First-principles data

Compound & System & Functional & Remark & Result \\
\hline
w-Al0.75Sc0.25N:(Be,O) with Be substituting 4.17% of cations and O substituting 4.17% of anions & stress-free, one quasi-random Al34Sc12Be2N46O2 cell, single domain & HSE06 & not checked against measurements & stiffness tensor element c11 320 GPa; stiffness tensor element c12 142 GPa; stiffness tensor element c13 127 GPa; stiffness tensor element c33 239 GPa; stiffness tensor element c44 107 GPa \\
w-AlN:B with B at 6.25% of cation sites & stress-free, one quasi-random Al45B3N48 cell, single domain & LDA & not checked against measurements & stiffness tensor element c11 409 GPa; stiffness tensor element c12 146 GPa; stiffness tensor element c13 116 GPa; stiffness tensor element c33 384 GPa; stiffness tensor element c44 120 GPa \\
Hf0.5Zr0.5O2 (polar orthorhombic Pca2₁) doped with Dy on 18.8% of the cation sublattice and charge-balanced by vacancies on 4.69% of O sites & stress-free, one quasi-random Hf13Zr13Dy6O61 cell, single domain, axis 1 the long one and 3 along the polarization as counted from fluorite & r2SCAN+rVV10 & not checked against measurements; the polar phase is strongly distorted; a more distorted form of the stress-free polar phase is lower & stiffness tensor element c11 311 GPa; stiffness tensor element c22 384 GPa; stiffness tensor element c33 366 GPa; stiffness tensor element c23 133 GPa; stiffness tensor element c13 99 GPa; stiffness tensor element c12 134 GPa \\
ZrO2 (polar orthorhombic Pca2₁) doped with Bi on 12.5% of the cation sublattice and charge-balanced by vacancies on 3.12% of O sites & stress-free, one quasi-random Zr28Bi4O62 cell, single domain, axis 1 the long one and 3 along the polarization as counted from fluorite & HSE06 & not checked against measurements & stiffness tensor element c11 240 GPa; stiffness tensor element c22 324 GPa; stiffness tensor element c33 324 GPa; stiffness tensor element c23 112 GPa; stiffness tensor element c13 71 GPa; stiffness tensor element c12 104 GPa \\
polar orthorhombic (Pca21) Hf0.5Zr0.5O2 with La on 6.25% of the cation sites, Ge on 3.12% of the cation sites and compensating vacancies on 1.56% of the O sites & stress-free, one quasi-random Zr15Hf14La2GeO63 cell, single domain, axis 1 the long one and 3 along the polarization as counted from fluorite & HSE06 & not checked against measurements & stiffness tensor element c11 295 GPa; stiffness tensor element c22 374 GPa; stiffness tensor element c33 376 GPa; stiffness tensor element c23 128 GPa; stiffness tensor element c13 98 GPa; stiffness tensor element c12 118 GPa \\
wz-GaN:Sr,Zr with 4.17% Sr and 4.17% Zr as percentages of all cation sites & stress-free, one quasi-random Ga44Sr2Zr2N48 cell, single domain & r²SCAN & not checked against measurements & stiffness tensor element c11 318 GPa; stiffness tensor element c12 130 GPa; stiffness tensor element c13 102 GPa; stiffness tensor element c33 334 GPa; stiffness tensor element c44 85 GPa \\
polar o-HfO2 with 6.25% of the cations replaced by Ti & (111) film at +2% biaxial strain, one quasi-random Hf30Ti2O64 cell, single domain, axis 1 the long one and 3 along the polarization as counted from fluorite & PBEsol & not checked against measurements & stiffness tensor element c11 245 GPa; stiffness tensor element c22 359 GPa; stiffness tensor element c33 362 GPa; stiffness tensor element c23 104 GPa; stiffness tensor element c13 57 GPa; stiffness tensor element c12 80 GPa \\
HfO2 (polar orthorhombic Pca2₁) doped with Gd on 12.5% of the cation sublattice and charge-balanced by vacancies on 3.12% of O sites & (111) film at -2% biaxial strain, one quasi-random Hf28Gd4O62 cell, single domain, axis 1 the long one and 3 along the polarization as counted from fluorite & LDA & not checked against measurements & stiffness tensor element c11 402 GPa; stiffness tensor element c22 404 GPa; stiffness tensor element c33 401 GPa; stiffness tensor element c23 152 GPa; stiffness tensor element c13 154 GPa; stiffness tensor element c12 178 GPa \\
w-AlN:Y with Y at 8.33% of cation sites & (0001) film at -3% biaxial strain, one quasi-random Al44Y4N48 cell, single domain & PBEsol & not checked against measurements & stiffness tensor element c11 371 GPa; stiffness tensor element c12 170 GPa; stiffness tensor element c13 124 GPa; stiffness tensor element c33 372 GPa; stiffness tensor element c44 82 GPa \\
ZrO2 (polar orthorhombic Pca2₁) doped with Ga on 6.25% of the cation sublattice and charge-balanced by vacancies on 1.56% of O sites & (001) film at 0% biaxial strain, one quasi-random Zr30Ga2O63 cell, single domain, axis 1 the long one and 3 along the polarization as counted from fluorite & LDA & not checked against measurements & stiffness tensor element c11 345 GPa; stiffness tensor element c22 390 GPa; stiffness tensor element c33 391 GPa; stiffness tensor element c23 137 GPa; stiffness tensor element c13 118 GPa; stiffness tensor element c12 148 GPa \\
wurtzite Al0.75Sc0.25N with Gd on 4.17% of the cation sites & stress-free, one quasi-random Al34Sc12Gd2N48 cell, single domain & r²SCAN & not checked against measurements & stiffness tensor element c11 311 GPa; stiffness tensor element c12 142 GPa; stiffness tensor element c13 125 GPa; stiffness tensor element c33 245 GPa; stiffness tensor element c44 99 GPa \\
noncentrosymmetric orthorhombic Pca2₁ polymorph of Hf0.5Zr0.5O2 & (001) film at 0% biaxial strain, one quasi-random Hf16Zr16O64 cell, single domain, axis 1 the long one and 3 along the polarization as counted from fluorite & r2SCAN+rVV10 & not checked against measurements & stiffness tensor element c11 396 GPa; stiffness tensor element c22 404 GPa; stiffness tensor element c33 391 GPa; stiffness tensor element c23 131 GPa; stiffness tensor element c13 116 GPa; stiffness tensor element c12 154 GPa \\